We ran PBE0-D3(BJ) on r²SCAN+rVV10 geometries on the reaction Si-C + CH3OH → Si-OCH3 + H-C of one molecule with one Si-C bond in non-crystalline silicon oxycarbide containing 9 atom % C but no H (simulation cell Si42C10O64) (at one 1.92 Å bond picked as typical, with the attacked Si bonded to 2 O and 2 C, and the leaving C to 4 Si at angles of 100°, 110° and 113° to the bond) (remark: not checked against measurements; the glass is a bond-switching model) and found that its ΔE(free molecule + empty glass → pre-reaction complex) is -0.57 eV.

We ran rev-vdW-DF2 on r²SCAN+rVV10 geometries on the reaction Si-O + CH3OH → Si-OCH3 + H-O of one molecule with one Si-O bond in P2O5-SiO2 glass with an atomic ratio Si:P of 8:1 (model composition Si32P4O74) (at one 1.61 Å bond picked as typical, with the attacked Si bonded to 4 O, and the leaving O to 2 Si at an angle of 132° to the bond) (remark: not checked against measurements; the glass is a bond-switching model) and found that its ΔE(free molecule + empty glass → pre-reaction complex) is -0.52 eV.

When the reaction Ti-O + H2S → Ti-SH + H-O of one molecule with one Ti-O bond in amorphous TiO2 (at one 1.96 Å bond picked as typical, with the attacked Ti bonded to 6 O, and the leaving O to 3 Ti at angles of 99° and 102° to the bond) is calculated with r²SCAN+rVV10 (remark: not checked against measurements; a learned potential made the glass; other bonds change too; the search is unsure in glasses with a metal), the ΔE(free molecule + empty glass → pre-reaction complex) is 2.50 eV.

When the reaction La-O + NH3 → La-NH2 + H-O of one molecule with one La-O bond in amorphous La2Si2O7 network (at one 2.64 Å bond picked as typical, with the attacked La bonded to 8 O, and the leaving O to 1 Si and 3 La at angles of 94°, 98° and 113° to the bond) is calculated with r²SCAN on r²SCAN+rVV10 geometries (remark: not checked against measurements; a learned potential made the glass; the search is unsure in glasses with a metal), the ΔE(free molecule + empty glass → pre-reaction complex) is 0.42 eV.